Calculated properties

r²SCAN on r²SCAN+rVV10 geometries predicts that a surface Cu atom (bonded to 9 Cu, and to N of the adsorbate; 0.2 Å above the adsorbate-free surface's top heavy atom) beside intact adsorbed (3-aminopropyl)triethoxysilane on bare Cu(111) (coverage 0.67 per nm²) has a Bader charge of Cu (ground state) of 0.17 e and a Bader charge of Cu (with the core hole, counting its charge) of 0.67 e.
r²SCAN+rVV10//rev-vdW-DF2 gives the reaction SiH3N(CH3)2* → N(CH3)2* + SiH3* on Si-terminated C54-TiSi2(111) precovered with 8.8 CH3 per nm² (1.36 nm² cell) (remark: the same calculation in rev-vdW-DF2 missed its lab check on clean surfaces' barriers; the surface itself rearranges; an adsorbed state may be short-lived; it may split as it lands; the barrier may be far too high, as the path may not begin at the reactant's lowest pose; the layer rearranges into a higher form than its reference, and a lower one may exist; may include a further rebuilding of the surface; the barrier may be far too high, as the top wasn't joined to the reactant; no saddle, as the path falls straight to the products) an energy of the proposed path's top above the adsorbed reactant of 2.13 eV.
LC-ωPBE-D3(BJ)/SMD//B3LYP-D4 with no outer waters predicts that the aqueous conversion of [Bi(C2H6NO)(C2H8NO)(H2O)4]³⁺ (distorted pentagonal bipyramidal, singlet, ligand bound by 1 alcohol O, 1 alcohol OH and 1 amine N, protonated at amine N and coordinated alcohol O) to [Bi(C2H7NO)2(H2O)5]³⁺ (pentagonal bipyramidal, singlet, ligand bound by 1 alcohol O and 1 amine N, protonated at alcohol O and amine N) (balanced by liquid water; ligand, in any protonation state: ethanolamine) (remark: not checked against measurements) has a standard Gibbs energy change at 25 °C of 33.1 kJ/mol.
r²SCAN on r²SCAN+rVV10 geometries predicts that the reaction Si-C + HCl → Si-Cl + H-C of one molecule with one Si-C bond in amorphous silicon oxycarbide with 9% C and no H (modelled as Si42C10O64) (at one 1.88 Å bond picked for a low product, with the attacked Si bonded to 3 O and 1 C, and the leaving C to 4 Si at angles of 108°, 110° and 128° to the bond) (remark: not checked against measurements; the glass is a bond-switching model) has an energy of the molecule beside the bond before it reacts (relative to the free gas and the empty glass) of -0.22 eV.
ωB97M-V/SMD//B3LYP-D4 gives Si-Ge bond breaking by HF₂⁻(aq) in SiGe modeled as a Si(GeH₃)(SiH₃)(OH)-GeH₃ cluster (3 added explicit waters, c(etchant) = 1 mol/L, along the associative path) (remark: this method missed its lab check; no saddle was found, so a constrained structure stands in for it) a Gibbs energy of the second transition state relative to the separated reactants (Si-Ge breaks, 25 °C) of 53.1 kJ/mol.
r²SCAN+rVV10//rev-vdW-DF2 gives SiFI₃(ads) on HfSi(210) (Si-term., b < c < a) (remark: the same calculation in rev-vdW-DF2 missed its lab check on binding energies; an adsorbate has partly split; some starts fell apart, so it may be short-lived) a harmonic free energy of adsorption at 10 Pa (200 °C) of -1.35 eV, a harmonic free energy of adsorption at 10 Pa (300 °C) of -1.10 eV and a harmonic free energy of adsorption at 10 Pa (400 °C) of -0.85 eV.
HSE06 ΔSCF on r²SCAN geometries gives the (Hᵢ–Te_{As}) defect complex in zinc-blende AsGa (F4̄3m, No. 216) (charge 0, atom: As with 4 Ga at 2.43 to 2.46 Å, 3.0 Å from the defect) (remark: such values missed their lab check; one k-point can split like atoms by about 0.3 eV) a core-level As 3d binding-energy shift (relative to the perfect crystal) of -0.15 eV.
DFT (r2SCAN) predicts that an O vacancy capturing one H in amorphous In-W-O (In:W = 5:1) (remark: a learned potential made the glass; not checked against measurements; only 6 of 12 sites gave a value) has a standard deviation over sites of the reaction energy per H of filling the vacancy from H2 gas (charge +2 when empty and +1 when filled, Fermi level at the conduction band minimum) of 0.32 eV.
HSE06 on r²SCAN+rVV10 geometries gives Cd-substituted ZnO in the layered hexagonal phase, kept flat, with Cd at 25% cation-site occupancy (+3% biaxial strain relative to the wurtzite phase's (0001) plane, one Zn₃₆Cd₁₂O₄₈ SQS cell) (remark: this method missed its lab check) a theoretical band gap (counting any defect levels) of 2.25 eV.
r²SCAN-D4//ωB97X-D3(BJ) predicts that the gas-phase oxygen transfer Mo(CH2CHCHCH2)2 + N2O → MoO(CH2CHCHCH2)2 + N2 (remark: the same calculation in ωB97M-V missed its lab check on activation energies; a far lower saddle may exist) has an activation enthalpy at 298 K (from separated reactants, singlet path) of -52.1 kJ/mol.
DD-PBE0 on HSE06 geometries gives the (Ge_{Ga}–C_{O}) defect complex in beta-Ga₂O₃ (charge 0, spin 1/2, on the Ga site with 4 O at a mean 1.84 Å and the O site with 3 Ga at a mean 1.87 Å, about C1 symmetry, nucleus: Ga with 3 O at 1.85 to 1.90 Å and 1 C at 1.89 Å, 1.89 Å from the atom with the most spin) (remark: the isotropic part lacks core polarization) an isotropic ⁶⁹Ga hyperfine coupling a of -171 MHz and an axial ⁶⁹Ga hyperfine coupling b (A∥ = a + 2b) of 5.44 MHz.
DFT-PBEsol predicts that a random distribution of Mn on the Ru sublattice of Ru (P6₃/mmc, No. 194) (3.1 per 100 host sites, ferromagnetic initial configuration) has a root-mean-square displacement of the atoms from their lattice sites of 0.02 Å and a largest principal strain against the perfect crystal at equal volume (in any cell, uncertain by up to 2 points) of 0.2 %.
DFT-PBEsol gives a random distribution of In on the Al sublattice of NiAl intermetallic (Pm3̄m, No. 221) (defect-to-lattice-site ratio 25.0:100, corresponding to 50% of the aluminum positions) a typical distance from Al to the nearest Al of 2.92 Å, a typical distance from Al to the nearest In of 2.96 Å, a typical distance from Al to the nearest Ni of 2.45 Å, a typical distance from In to the nearest In of 2.97 Å, a typical distance from In to the nearest Ni of 2.59 Å and a typical distance from Ni to the nearest Ni of 2.76 Å.
hybrid DFT (HSE06) gives a vacant O site near the interface of (001)-oriented monoclinic ZrO₂ on amorphous SiO₂ (4.6 Å from interface 2 in a-SiO₂, coordinated by 2 Si) (remark: one site in one model; a metastable level; not converged with the cell's size; this method missed its lab check) a transition level above valence band of monoclinic ZrO2 (+2/+1) of 3.09 eV, a transition level below conduction band of monoclinic ZrO2 (+2/+1) of 2.12 eV, a transition level above valence band of amorphous SiO2 (+2/+1) of 3.70 eV and a transition level below conduction band of amorphous SiO2 (+2/+1) of 3.78 eV.
LAK on r²SCAN geometries predicts that an O atom (bonded to 1 In, 2 Ga and 1 Zn; to 1 In and 3 Ga without the defect; 2.59 Å from the defect) at an O vacancy with one H 3.9 Å away (charge -1; as H on metal; the missing O was bonded to 1 In, 2 Ga and 1 Zn; the metals nearest to the vacant site are Zn at 1.5 Å, Ga at 1.8 Å, Ga at 2.1 Å, Zn at 2.6 Å and In at 3.6 Å) in amorphous phase of In-Ga-Zn-O with 2:3:1 cation stoichiometry (remark: such values missed their lab check; a learned potential made the glass; metals trap two of the electrons, and in HSE06 such forms are almost never as stable as charge +1; the sign means little, as η is near 1) has a quadrupole coupling C_Q of ¹⁷O of 4.03 MHz.
HSE06 on r²SCAN geometries gives Pd substituting for Si at the 90° Shockley partial in Si (Fd3̄m, No. 227) (Burgers vector 1/6⟨112⟩, line along ⟨110⟩, glide plane (111), core structure: glide set, with the double-period reconstruction, one defect per 15.4 Å of line) (remark: the same calculation in r2SCAN missed its lab check) a binding energy to the dislocation (positive if they attract, charge 0) of 1.31 eV and a binding energy to the dislocation (positive if they attract, charge -1) of 1.37 eV.
r²SCAN ΔSCF on r²SCAN+rVV10 geometries gives a C atom (bonded to 3 H and Si; one of 3 alike) of intact adsorbed SiMe3(OH) on adsorbate-free Mo (110) facet (coverage = 0.89/nm2) (remark: its lab check passed, but had no case like this) a core-level C 1s binding energy (from the Fermi level, calibrated to one measured line) of 284.38 eV.
r²SCAN+rVV10 gives the band of the torsion of OH bonded to Si (mixed with the bend of OH bonded to Al; one mode per cell) at the reacting site before the step Al-O-H* + Hf(NMe2)4 → Al-O-Hf(NMe2)3* + HNMe2 (earlier: AlMe3 monomer binds at O-H and loses Me as CH4, then H2O replaces the grafted group's Me with OH, releasing CH4 (twice)) on OH-terminated α-cristobalite SiO₂(101) with 4.9 single Si-OH groups per nm² (1.6 nm² surface cell) (remark: such values missed their lab check in r2SCAN+rVV10) a harmonic wavenumber of 911 cm-1.
hybrid DFT (HSE06) gives the (P_{N}–Li_{Ga}) defect complex in alpha-GaN (charge +1, spin 1/2, about C1 symmetry, nucleus: N with 1 Li at 1.88 Å and 3 Ga at 1.89 to 1.91 Å, 2.94 Å from the atom with the most spin, mean of 2 alike) (remark: this charge is never the stable one) an isotropic ¹⁴N hyperfine coupling a of 12.7 MHz, an axial ¹⁴N hyperfine coupling b (A∥ = a + 2b) of 4.14 MHz, a quadrupole coupling eQVzz/h of ¹⁴N of -1.72 MHz, a field-gradient asymmetry η of 0.14, a net spin on the atom (in its Voronoi cell) of 0.080 electrons and a net s spin on the atom (in its PAW sphere) of 0.005 electrons.
ωB97M-V//ωB97X-D3(BJ) predicts that the gas-phase dissociative electron attachment e⁻ + Ti(CH2tBu)Cl3 → Ti(CH2tBu)Cl2⁻ (rearranged) + Cl (remark: not checked against measurements) has a thermochemical threshold energy at 0 K of 2.38 eV.
r²SCAN on HSE06 geometries predicts that Ca on Y's site next to F on O's site in cubic Y2O3 (Ia-3) (charge -1, spin 1/2, on the Y site with 6 O at a mean 2.28 Å, about C1 symmetry, nucleus: F with 1 Ca at 2.30 Å and 3 Y at 2.34 to 2.42 Å, part of the defect, 2.34 Å from the atom with the most spin) has a net spin on the atom (in its Voronoi cell) of 0.088 electrons.
r²SCAN on HSE06 geometries gives the (La_{Hf}–Ga_{Hf}) defect complex in ordered Hf₀.₅Zr₀.₅O₂ (Pc, No. 7) (polar orthorhombic phase, Hf and Zr in alternate (001) planes, charge -1, spin 1/2, about C1 symmetry, nucleus: Zr with 7 O at 2.05 to 2.24 Å, 2.24 Å from the atom with the most spin) (remark: this charge is never the stable one) a quadrupole coupling eQVzz/h of ⁹¹Zr of -18.4 MHz and a net spin on the atom (in its Voronoi cell) of -0.013 electrons.
DD-PBE0 on HSE06 geometries gives the (Ti_{Al}–Si_{Al}) defect complex in w-AlN (charge +1, spin 1/2, about C1 symmetry, nucleus: Al with 4 N at 1.88 to 1.90 Å, 3.02 Å from the atom with the most spin) (remark: the isotropic part lacks core polarization) an isotropic ²⁷Al hyperfine coupling a of 15.0 MHz and an axial ²⁷Al hyperfine coupling b (A∥ = a + 2b) of 0.74 MHz.
PBE0-D3(BJ)/SMD//B3LYP-D4 gives the aqueous cleavage of the Ge-Si bond of GeH2-Si on an edge of a ten-atom cage cut from silicon and capped with H, as on a (100) face, with Si elsewhere (a cluster model of SiGe) by OH⁻ (3 extra explicit H2O, [etchant] = 1 M, direct route, no adduct) (remark: this method missed its lab check; no saddle was found, so a constrained structure stands in for it) a Gibbs energy of the first transition state relative to the separated reactants (Ge-O forms, Ge-Si breaks and H transfer, 25 °C) of 106.9 kJ/mol.